Calculated properties

Calculations on tin tungstate (SnWO4) (Pnna) with r2SCAN yield a mean Sn Bader volume of 20.6 Å^3, a mean W Bader volume of 9.0 Å^3 and a mean O Bader volume of 13.3 Å^3. With r2SCAN, we obtain for Ni2B (Fddd) a mean Ni Bader volume of 9.4 Å^3 and a mean B Bader volume of 6.8 Å^3. Calculations on Pt3Al2 intermetallic (P-3m1) with r2SCAN yield a mean Pt Bader volume of 22.9 Å^3 and a mean Al Bader volume of 4.5 Å^3. With r2SCAN, we obtain for WGaAl4 intermetallic (P6322) a mean W Bader volume of 29.0 Å^3, a mean Ga Bader volume of 17.3 Å^3 and a mean Al Bader volume of 11.1 Å^3. With r2SCAN, we obtain for ScMgNiRu intermetallic (F-43m) a mean Sc Bader volume of 10.2 Å^3, a mean Mg Bader volume of 5.3 Å^3, a mean Ni Bader volume of 19.2 Å^3 and a mean Ru Bader volume of 25.6 Å^3. Calculations on CaLaPd8B2 (calcium lanthanum palladium boride) (P6/mmm) with r2SCAN yield a mean Ca Bader volume of 12.8 Å^3, a mean La Bader volume of 22.0 Å^3, a mean Pd Bader volume of 18.1 Å^3 and a mean B Bader volume of 7.2 Å^3. Calculations on LiFeI4 (lithium iron iodide) (P-42c) with r²SCAN+U+rVV10 yield a mean Li Bader volume of 4.1 Å^3, a mean Fe Bader volume of 14.3 Å^3 and a mean I Bader volume of 52.2 Å^3. With r²SCAN+U, we obtain for Cu2NiAsO6 (C2/c) a mean Cu Bader volume of 9.8 Å^3, a mean Ni Bader volume of 7.3 Å^3, a mean As Bader volume of 6.2 Å^3 and a mean O Bader volume of 11.0 Å^3. Calculations on (H3O)BePO4 (Pna21) with r2SCAN yield a mean Be Bader volume of 1.4 Å^3, a mean H Bader volume of 1.4 Å^3, a mean P Bader volume of 2.7 Å^3 and a mean O Bader volume of 15.7 Å^3. With r²SCAN+rVV10, we obtain for BaSrBi intermetallic (P4/nmm) a mean Ba Bader volume of 35.1 Å^3, a mean Sr Bader volume of 24.6 Å^3 and a mean Bi Bader volume of 61.8 Å^3. With r²SCAN+rVV10, we obtain for Tl2TaCl4F2 (C2/m) a mean Tl Bader volume of 29.0 Å^3, a mean Ta Bader volume of 11.5 Å^3, a mean Cl Bader volume of 28.2 Å^3 and a mean F Bader volume of 16.2 Å^3. Calculations on Ba6Sr3In intermetallic (P21/m) with r2SCAN yield a mean Ba Bader volume of 53.9 Å^3, a mean Sr Bader volume of 62.2 Å^3 and a mean In Bader volume of 63.1 Å^3.